First-principles data

PBE0-D3(BJ)//ωB97X-D3(BJ) predicts that gaseous GaMe(OH2) (name: aqua(methyl)gallium) (remark: not checked against measurements; more diffuse functions might bind the anion more; the ion is at best metastable; a dipole-bound anion wouldn't show in this basis) has an electron affinity (adiabatic, anion in loosely held pieces) of 0.16 eV.
B2GP-PLYP-D3(BJ)//ωB97X-D3(BJ) predicts that gaseous Al(iBu)3 (name: triisobutylaluminium (TIBA)) (remark: not checked against measurements; the ion is at best metastable) has an EA_ad of 0.05 eV and an anion vertical electron detachment energy (VEDE) of 0.82 eV.
CCSD(T)//ωB97X-D3(BJ) gives gaseous GaMe2(OEt) (name: ethoxodimethylgallium) (remark: not checked against measurements; the ion is at best metastable) an EA_ad of 0.03 eV and an anion vertical electron detachment energy (VEDE) of 0.96 eV.
ωB97M-V//ωB97X-D3(BJ) predicts that gaseous YCl(SH) (name: chloro(sulfanyl)yttrium) (remark: not checked against measurements) has an EA_ad of 1.55 eV.
ωB97M-V//ωB97X-D3(BJ) predicts that gaseous ZnH(NHtBu) (name: (tert-butylamido)hydridozinc) (remark: not checked against measurements; the ion is at best metastable) has an EA_ad of -0.33 eV and an anion vertical electron detachment energy (VEDE) of 0.46 eV.
PBE0-D3(BJ)//ωB97X-D3(BJ) predicts that gaseous RhCp(chd) (name: (1,3-cyclohexadiene)(cyclopentadienyl)rhodium) (remark: not checked against measurements; the ion is at best metastable) has an adiabatic electron affinity (rearranged anion) of -0.32 eV and a vertical detachment energy (VDE) of the structurally rearranged anion of 1.46 eV.
r2SCAN-D4//ωB97X-D3(BJ) predicts that gaseous Mo(NMe2)4 (name: tetrakis(dimethylamido)molybdenum) (remark: not checked against measurements; the ion is at best metastable) has an EA_ad of -0.16 eV and an anion vertical electron detachment energy (VEDE) of 0.33 eV.
r2SCAN-D4//ωB97X-D3(BJ) gives gaseous Al(NEt2)3 (name: tris(diethylamido)aluminium) (remark: not checked against measurements; the ion is at best metastable) an EA_ad of 0.02 eV and an anion vertical electron detachment energy (VEDE) of 0.91 eV.
ωB97M-V//ωB97X-D3(BJ) gives gaseous SiH(CO) (name: carbonylhydridosilicon) (remark: not checked against measurements) an EA_ad of 1.43 eV.
CCSD(T)//ωB97X-D3(BJ) gives gaseous C4H2 (name: butadiyne) (remark: the ion is at best metastable) an EA_ad of -0.40 eV.
ωB97M-V//ωB97X-D3(BJ) gives gaseous W(CF3)Cl4 (name: tetrachloro(trifluoromethyl)tungsten) (remark: not checked against measurements) an EA_ad of 3.90 eV.
ωB97M-V//ωB97X-D3(BJ) predicts that gaseous BHCl2 (name: dichloroborane) (remark: not checked against measurements) has an EA_ad of 0.15 eV and an anion vertical electron detachment energy (VEDE) of 1.13 eV.